First-principles data

Formula  Case  Theory  Remark  Result
aqueous SiF3-NHSi(OH)3  before any attack on the bond shown by the dash  B3LYP-D4/C-PCM  -  Si-N distance (bond to the leaving group) 1.672 Å
intermediate in the gas-phase ligand-exchange reaction TiBr4 + Al(CH3)2Cl → TiBr3Cl + Al(CH3)2Br  2S+1 = 1, both reactant-side and product-side bonds present  PW6B95-D3(BJ)//ωB97X-D3(BJ)  not checked against measurements  enthalpy at 298 K relative to the separated reactants -51.9 kJ/mol